Calculated properties

[rVV10] HfFe4Pt in F-43m, cubic, vanadium at the hafnium position, 1 in 4 (remark: doubtful: it includes the strain energy of another functional's geometry): substitution energy = 1.2 eV